Q: What does PBEsol give for a (010) surface slab of Mn3Fe2Co (thickness: approx. 8 Å, indexing: ordered cell, substitution: Pt for outermost Mn) (remark: doubtful: the cells may be in different spin or electronic states, so their differences needn't come from the stated change)?
A: The spin polarisation near the Fermi level is -6.89 % and the largest spin moment on one atom is 2.919 μB.

Q: What does PBEsol give for the Co2Ni (001) surface [I4_1/amd, No. 141] (15.5 Å thick) (remark: doubtful)?
A: The spin polarisation near the Fermi level is -78.77 %.

Task: estimate the LDA result for Mg4MnNi7 [P2/m, No. 10] (well-separated dopants) (remark: doubtful).
Answer: spin polarisation near the Fermi level 2.61 % and net spin moment of the cell 6.466 μB

Q: What does r2SCAN give for a neutral F vacancy defect (VF) in BaMnPF [P4/nmm, No. 129] (32-site supercell) (remark: doubtful: the average over energy may be far from the value at the Fermi level itself, and can even change the other way)?
A: The spin polarisation near the Fermi level is -55.50 %.

Q: What does PBEsol give for the MnGaGe (100) surface [I4/mmm, No. 139] (7.8 Å thick) (remark: doubtful)?
A: The spin polarisation near the Fermi level is -2.84 %.

Task: estimate the PBEsol result for a (100) surface slab of TiCo2Al (thickness: approx. 9 Å, indexing: ordered cell, substitution: Ga for outermost Al).
Answer: spin polarisation near the Fermi level -21.98 % and largest spin moment on one atom 1.042 μB

Q: What does r²SCAN-L give for Pb substituting for Fe in Co2FeSi [Fm-3m] (1 in 8) (remark: doubtful)?
A: The spin polarisation near the Fermi level is -62.05 %.

Q: What does LDA give for CrRu5Si4 [P4/mmm, No. 123] (remark: not the ground state; doubtful)?
A: The spin polarisation near the Fermi level is -5.11 %.

Q: What does rVV10 give for W3VS4Te4 [P3m1, No. 156]?
A: The spin polarisation near the Fermi level is -15.25 % and the largest spin moment on one atom is 0.797 μB.

Task: estimate the r²SCAN+rVV10 result for the (100) surface of Mn4Co3Ni [I4/mmm] (4.0 Å film) (remark: doubtful).
Answer: spin polarisation near the Fermi level -35.84 %

Task: estimate the PBEsol result for the (010) surface of WCrO4 [Cmmm] (13.4 Å film) (remark: not the ground state; doubtful).
Answer: spin polarisation near the Fermi level 2.83 %

Q: What does mBEEF give for Pt4NiAu [P4/mmm, No. 123] (remark: doubtful)?
A: The spin polarisation near the Fermi level is -12.91 %.